DFT results

Compound & Case & Theory & Remark & Result \\
\hline
the reaction CH2CC(O)O* → CHCC(O)O* + H* on Ir(100) & - & rev-vdW-DF2 & this method missed its lab check & reaction barrier measured from the adsorbed reactant 0.46 eV \\
nitrogen loss from adsorbed N₂O (N₂O* → NO* + N*) on the Rh(111) slab carrying 1.9 preadsorbed C5H4Me groups per nm² & 1.57 nm² cell & rev-vdW-DF2 & this method missed its lab check on clean surfaces' barriers & reaction barrier measured from the adsorbed reactant 0.33 eV; reverse activation barrier from the separately adsorbed products 2.10 eV; E_TS − E(gas-phase reactant) -0.50 eV \\
reaction Ru(chd)(CO)3* → Ru(chd)(CO)2* + CO* on Ru(0001) precovered with 7.5 CO per nm² & 1.59 nm² cell, chd: 1,3-cyclohexadiene & RPBE//rev-vdW-DF2 & the reactant is unbound in this method, so this means little & reaction barrier measured from the adsorbed reactant 0.29 eV \\
the reaction Cu(hfac)(vtms)* → Cu(CF3C(O)CC(CF3)O)(vtms)* + H* on Al-terminated θ-CuAl2(001) precovered with 5.5 C2H5 per nm² & 1.83 nm² cell, hfac: hexafluoroacetylacetonate, vtms: vinyltrimethylsilane, SiC5H12 & rev-vdW-DF2 & this method missed its lab check on clean surfaces' barriers; the surface itself rearranges; it may split as it lands; the layer rearranges into a higher form than its reference, and a lower one may exist & reaction barrier measured from the adsorbed reactant 3.18 eV \\
reaction Mo(CH2CHCH2)Cp(CO)2* → Mo(CH2CHCH2)Cp(CO)* + CO* on Mo(110) precovered with 9.1 NH per nm² & 1.75 nm² cell & r²SCAN+rVV10//rev-vdW-DF2 & the same calculation in rev-vdW-DF2 missed its lab check on clean surfaces' barriers; the layer has a lower arrangement that the search missed & reaction barrier measured from the adsorbed reactant 1.18 eV; E_TS − E(gas-phase reactant) -2.41 eV; change in transition-state energy from the clean surface, with both energies relative to the gas 2.92 eV \\
reaction dmap* → CH3N(CH3)CH2C(CH3)O* + H* on Al/Ni-terminated NiAl(110) precovered with 2.4 dmap per nm² & 1.64 nm² cell, dmap: 1-dimethylamino-2-propoxide & r²SCAN+rVV10//rev-vdW-DF2 & the same calculation in rev-vdW-DF2 missed its lab check on clean surfaces' barriers; the layer rearranges into a higher form than its reference, and a lower one may exist; the layer has a lower arrangement that the search missed & reaction barrier measured from the adsorbed reactant 1.09 eV \\
reaction CoCp(CO)2* → CoCp(CO)* + CO* on Si-terminated CoSi2(111) precovered with 5.4 CH3 per nm² & 1.49 nm² cell & optB88-vdW//rev-vdW-DF2 & the same calculation in rev-vdW-DF2 missed its lab check on clean surfaces' barriers; the surface itself rearranges & reaction barrier measured from the adsorbed reactant 0.20 eV; E_TS − E(gas-phase reactant) -1.13 eV; change in transition-state energy from the clean surface, with both energies relative to the gas -0.69 eV \\
decomposition of adsorbed RuH₂(PF₃)₄ to adsorbed RuH(PF₃)₄ and adsorbed H on aluminum-terminated RuAl(100) with 14.9 preadsorbed aluminum atoms per square nanometer & 1.61 nm² cell & r²SCAN+rVV10//rev-vdW-DF2 & the same calculation in rev-vdW-DF2 missed its lab check on clean surfaces' barriers; the layer is metastable & reaction barrier measured from the adsorbed reactant 0.18 eV; E_TS − E(gas-phase reactant) -0.49 eV \\